{"formula": "IrAg", "sg": "P2/m", "xc": "r2SCAN", "volume per atom [A^3/atom]": 16}
{"formula": "AlSnN", "sg": "P3m1", "xc": "r²SCAN+rVV10", "volume per atom [A^3/atom]": 16}
{"formula": "ScSn3Bi5", "sg": "P4/nmm", "xc": "r²SCAN+rVV10", "volume per atom [A^3/atom]": 30}
{"formula": "Ti₂AsF", "sg": "Cmmm", "xc": "r²SCAN+U", "volume per atom [A^3/atom]": 17}
{"formula": "Ga₂TaSe₅", "sg": "P1", "xc": "r²SCAN+rVV10", "volume per atom [A^3/atom]": 25}
{"formula": "Ba₂MoS₄", "sg": "Pnma", "xc": "r2SCAN", "volume per atom [A^3/atom]": 28}
{"formula": "MgFeAl₂", "sg": "Cmcm", "xc": "r2SCAN", "volume per atom [A^3/atom]": 16}
{"formula": "NbZnAlSi", "sg": "Imm2", "xc": "r2SCAN", "volume per atom [A^3/atom]": 15}